Simulation summary

amorphous-phase In2O3, O atom (bonded to 4 In; to 3 In without the defect; 2.75 Å from the defect) at an O vacancy holding two H (charge 0; as two H on metals; the missing O was bonded to 4 In; nearest metals In at 2.0 Å, In at 2.2 Å, In at 2.3 Å, In at 2.4 Å and In at 3.3 Å); HSE06 on r²SCAN geometries (remark: such values missed their lab check; a learned potential made the glass); ¹⁷O NMR quadrupolar coupling parameter C_Q 3.55 MHz
amorphous In-Ga-Zn oxide (In:Ga:Zn = 2:3:1), O atom (bonded to 2 Ga and 2 Zn; 3.00 Å from the defect) at an O vacancy with one H 2.0 Å away (charge -1; as H on metal; the missing O was bonded to 1 In and 2 Ga; the metals nearest to the vacant site are In at 1.5 Å, Ga at 2.0 Å, Ga at 2.6 Å, Zn at 3.3 Å and Ga at 3.4 Å); LAK on r²SCAN geometries (remark: such values missed their lab check; a learned potential made the glass; it may ionize in a larger cell; metals trap two of the electrons, and in HSE06 such forms are almost never as stable as charge +1); ¹⁷O NMR quadrupolar coupling parameter C_Q -2.65 MHz
amorphous In-Ga mixed oxide with a molar In-to-Ga ratio of 1:5, O atom (bonded to 3 Ga at 1.82 to 1.93 Å), defect-free quenched configuration #8; r²SCAN with semicore states (remark: such values missed their lab check; a learned potential made the glass); ¹⁷O NMR quadrupolar coupling parameter C_Q 5.64 MHz
amorphous Ga-Zn mixed oxide with a molar Ga-to-Zn ratio of 1:1, O atom (bonded to 1 Ga and 2 Zn; 3.07 Å from the defect) at an O vacancy (charge 0; the missing O was bonded to 1 Ga and 2 Zn; nearest metals Ga at 1.5 Å, Zn at 1.6 Å, Zn at 1.8 Å, Zn at 2.9 Å and Zn at 3.8 Å); LAK on r²SCAN geometries (remark: such values missed their lab check; a learned potential made the glass); ¹⁷O NMR quadrupolar coupling parameter C_Q 4.50 MHz
amorphous In-Ga-Zn oxide (In:Ga:Zn = 2:1:1), O atom (bonded to 4 In; 2.87 Å from the defect) at an O vacancy holding two H (charge 0; as two H on metals; the missing O was bonded to 1 In, 2 Ga and 1 Zn; nearest metals Ga at 1.7 Å, Zn at 1.8 Å, In at 2.2 Å, Ga at 3.1 Å and In at 3.7 Å); DFT (r2SCAN) (remark: such values missed their lab check; a learned potential made the glass); ¹⁷O NMR quadrupolar coupling parameter C_Q -1.22 MHz; EFG tensor asymmetry 0.41
amorphous Ga-Zn mixed oxide with a molar Ga-to-Zn ratio of 5:1, O atom (bonded to 2 Ga and 1 Zn; 3.58 Å from the defect) at an O vacancy (charge 0; the missing O was bonded to 3 Ga; nearest metals Ga at 1.6 Å, Ga at 1.7 Å, Ga at 2.1 Å, Zn at 2.8 Å and Ga at 3.0 Å); DFT (r2SCAN) (remark: such values missed their lab check; a learned potential made the glass; the sign means little, as η is near 1); ¹⁷O NMR quadrupolar coupling parameter C_Q 5.38 MHz; EFG tensor asymmetry 0.90
amorphous In-Ga oxide (In:Ga = 2:1), O atom (bonded to 3 In and 1 Ga; 3.75 Å from the defect) at an O vacancy holding one H (charge +1; as H on metal; the missing O was bonded to 4 In; nearest metals In at 2.1 Å, In at 2.1 Å, In at 2.4 Å, In at 2.5 Å and Ga at 3.4 Å); LAK on r²SCAN geometries (remark: such values missed their lab check; a learned potential made the glass); ¹⁷O NMR quadrupolar coupling parameter C_Q 1.90 MHz
amorphous In-Ga-Zn oxide (In:Ga:Zn = 2:1:3), O atom (of a hydroxyl; neighbours Ga at 1.95 Å (which has 5 O), In at 2.15 Å (6 O); H at 1.011 Å; 1.01 Å from the defect) at interstitial H (charge -1; as a hydroxyl; nearest metals Ga at 2.3 Å, In at 2.7 Å, Zn at 2.7 Å, In at 2.9 Å and In at 3.0 Å); LAK on r²SCAN geometries (remark: such values missed their lab check; a learned potential made the glass; the structure isn't a minimum in HSE06; it may ionize in a larger cell; metals trap two of the electrons, and in HSE06 such forms are almost never as stable as charge +1); ¹⁷O NMR quadrupolar coupling parameter C_Q 4.47 MHz; EFG tensor asymmetry 0.87